Ti2CoAl in R3m, (11-20) facet, 7.1 Å thick by DFT-r2SCAN (remark: doubtful) -> work function φ 3.4 eV
Pd3In2As in Cmc21, (010) surface, 10.2 Å film by DFT-PBEsol -> work function φ 4.4 eV
ordered BaSn0.5Ge0.5 in P21/m, neutral barium vacancy (V_Ba) (next to 8 Ba, 3 Ge and 4 Sn), periodic cell with 32 atoms by DFT-PBEsol -> DOS near E_F (about ±0.4 eV) 0.448 states/eV per atom
CaZn2 in P63/mmc, neutral Zn vacancy (6-fold site), 36-atom cell, Zn-rich by r2SCAN+D3(BJ) -> defect formation enthalpy ΔH_f 1.7 eV
SnGe11 in P-4m2, aluminum dopant on a germanium site (Al_Ge) (site 1 of 6), 1/44 substitution by DFT-HSE06 -> calculated largest spacing between adjacent energy levels near the Fermi level 0.261 eV, calculated E_gap (HOMO-LUMO) 0.000 eV
TiW2NbO8 in Pmm2 by DFT-PBEsol -> DOS near E_F (about ±0.4 eV) 0.446 states/eV per atom
Pt3PdSe8, two-dimensional crystal by HSEsol -> calculated largest spacing between adjacent energy levels near the Fermi level 1.404 eV, calculated E_gap (HOMO-LUMO) 1.404 eV
CsMo3S3 in P63/m, (0001) surface, 4.4 Å film by r2SCAN+rVV10 -> EA 3.9 eV
SrNi2Mg3 in P6/mmm by PBEsol+DMFT -> calculated band gap E_g 0.0 eV
Pd5In2Ge in Pbam, (100) surface, 14.0 Å film by r2SCAN+SOC -> work function φ 4.4 eV
MgVRu2 in P4/mmm, (110) surface, 6.3 Å film by DFT-PBEsol -> specific surface energy 2.4 J/m^2
NaTbS2 in R-3m, (11-20) facet, 4.0 Å thick by DFT-HSE06 -> EA 2.1 eV
Y8Zn2In in C2/m, (110) facet, 14.4 Å thick by BEEF-vdW -> DOS near E_F (about ±0.2 eV) 1.190 states/eV per atom
VW3O8 in Immm by DFT-r2SCAN -> average distance between W and its 6 nearest neighbours 2.007 Å
AlIn4GaSe6 in Cm by PET-OMAD-S+D3(BJ) (machine-learned potential) -> mean atomic volume 26 Å³/atom
KTl in P63/mmc, (10-10) facet, 13.9 Å thick by DFT (LDA) (remark: doubtful: it includes the strain energy of another functional's geometry) -> specific surface energy 0.4 J/m^2